Calculated properties

We ran hybrid DFT (HSE06) on Al on Ga's site next to Sn on Ga's site in beta-Ga2O3 in C2/m and found that its net spin moment (charge +1) is 0 μB.

When C6H6CuN8O4 (001) in P21/c (terminated by N (out of ON2), with N, CH, ON (out of ON2) and N beneath, from the bulk band edges) is calculated with hybrid DFT (HSE06), the ionization energy is 8.29 eV.

We ran hybrid DFT (HSE06) on a random alloy of CuAl0.25In0.75S2 in I-42d and found that its calculated band gap is 1.56 eV.

When the (01-12) surface of BaNi2(PO4)2 in R-3 (ending in O over Ni) is calculated with r²SCAN+U, the filled surface states above valence top is 0.26 eV, the empty surface states below conduction bottom is 1.05 eV and the tensile surface stress averaged over directions is 1.0 N/m.

When Ca5Sb2As2 (110) in Cmce (terminated by half a plane of Ca, with Ca and Sb beneath, from the bulk band edges) is calculated with r²SCAN+rVV10, the ionization energy is 3.51 eV.

We ran r²SCAN with HSE06 band edges on a Ge-on-Cu antisite in tetragonal CdCu2GeSe4 (remark: further charges may be stable) and found that its zero phonon line (electron capture at charge +2) is 0.64 eV, its relaxation energy (electron capture at charge +2) is 0.23 eV, its emission peak if radiative (electron capture at charge +2) is 0.41 eV and its emission width at 300 K (electron capture at charge +2) is 0.26 eV.

We ran DFT (r2SCAN) on the (100) surface of TbZn3 in Pnma (ending in TbZn over Zn) and found that its tensile surface stress averaged over directions is 1.7 N/m.

We ran DFT (r2SCAN) on a dilute Mn solute in Mo3S4 in R-3 (remark: it replaces Mo) and found that its heat of solution at saturation is 0.95 eV, its change of volume is 2.0 Å³ per solute atom and its solute moment is 2.9 μB.

When In substituting for Cd in CdAg2SiSe4 in I-42m is calculated with DD-RSH-CAM (remark: further charges may be stable), the transition level above valence band (+1/-1) is 1.72 eV and the transition level below conduction band (+1/-1) is 0.07 eV.

When AlGaCu2S4 (102) in I-4 (AlGaCu2S4-terminated, with AlGaCu2S4 beneath, from the bulk band edges) is calculated with hybrid DFT (HSE06), the ionization energy is 6.16 eV.

When the (011) surface of Sr2SiO4 in Fddd (ending in Sr over O, from the bulk band edges) is calculated with hybrid DFT (HSE06), the ionization energy is 6.47 eV.

We ran hybrid DFT (HSE06) on interstitial H in CuInGeSe4 in I-4 and found that its transition level above valence band (+1/-1) is 1.35 eV and its transition level below conduction band (+1/-1) is 0.39 eV.

We ran r²SCAN with HSE06 band edges on an Ag interstitial in diamond (C) and found that its transition level above valence band (+1/0) is 2.62 eV and its transition level below conduction band (+1/0) is 2.69 eV.

We ran r²SCAN+rVV10 on TlSnAsF6 in P3 and found that its layer thickness between outermost nuclei is 4.86 Å, its layer strain when freed is -5.0 %, its layer spacing in the crystal is 4.27 Å and its shortest contact between layers is 2.53 Å.

We ran DD-RSH-CAM on Sc on W's site in Sc2W3O12 in Pbcn (site 8d at 0.14 0.4 0.38) and found that its transition level above valence band (+3/+2) is 2.52 eV, its transition level below conduction band (+3/+2) is 5.74 eV, its transition level above valence band (+2/+1) is 3.53 eV, its transition level below conduction band (+2/+1) is 4.72 eV, its transition level above valence band (+1/0) is 4.12 eV and its transition level below conduction band (+1/0) is 4.13 eV.

We ran DFT (r2SCAN) on a dilute Zn dopant in ScGe2 in Cmcm (remark: it replaces Ge) and found that its heat of solution at saturation is 0.36 eV and its change of volume is -1.0 Å³ per solute atom.

We ran DFT (r2SCAN) on MnSc6Sb2 (11-20) in P-62m (Sc-terminated, with 2 Sc beneath and, on the other side, terminated by 2 Sc, with MnSb2 beneath) and found that its mean surface energy is 1.12 J/m² and its mean tensile surface stress averaged over directions is 0.9 N/m.

When Yb2O2CN2 (0001) in P-3m1 (O-terminated, with Yb beneath, from the bulk band edges) is calculated with hybrid DFT (HSE06), the electron affinity is 3.08 eV.

When Cl substituting for O in HfBa2O4 in I4/mmm (4e Wyckoff site, (x, y, z) = (0, 0, 0.16)) is calculated with hybrid DFT (HSE06), the transition level above valence band (+1/0) is 4.85 eV and the transition level below conduction band (+1/0) is 0.00 eV.

When interstitial O in V2O11Se2 in C2/c (chemical potentials set by the host's decomposition products) is calculated with r²SCAN with HSE06 band edges (remark: further charges may be stable), the formation energy with Fermi level in mid gap is 1.02 eV.

We ran r²SCAN+rVV10 with HSE06 band edges on O on S's site in Ga2TeS4 in I4/m (in the growth that favours it most) (remark: further charges may be stable) and found that its formation energy with Fermi level at valence band top (charge +1) is 0.95 eV and its formation energy with Fermi level at valence band top (charge 0) is 0.99 eV.

When WRb2O4 (001) in C2/m (terminated by 2 O, with W beneath) is calculated with DFT (r2SCAN), the outer atoms move out from slab middle (O) is -0.10 Å.

We ran DD-RSH-CAM on interstitial Be in Be2CdSe3 in Fdd2 and found that its transition level above valence band (-1/-2) is 3.05 eV and its transition level below conduction band (-1/-2) is 0.80 eV.

When GaNiTa (110) in F-43m (terminated by half a plane of GaNiTa, with GaNiTa beneath) is calculated with DFT (r2SCAN), the work function is 4.23 eV.